Formula & Functional & Remark & log10 k_f(200 °C) in s⁻¹ & log10 k_f(300 °C) in s⁻¹ & log10 k_f(400 °C) in s⁻¹ & log10 of the reverse rate coefficient in s⁻¹ per surface site at 300 °C, for unit coverages of the reacting species \\
\hline
CH2C(ads) → CHC(ads) + H(ads) on the Ru(10-15) surface & harmonic transition-state theory on rev-vdW-DF2 & this method missed its lab check on barriers & 11.0 & 11.4 & 11.6 & 6.1 \\